vertical GaGeTe/HfSeS heterostructure of monolayers by r2SCAN+rVV10 with HSE06 band edges (remark: this method failed a lab check: barrier for holes) → valence band offset (bottom layer relative to the top layer) -0.740 eV
vertical TiNBr/MoSeS heterostructure of monolayers by r2SCAN+rVV10 with HSE06 band edges (remark: this method failed a lab check: barrier for holes) → valence band offset (bottom layer relative to the top layer) 0.640 eV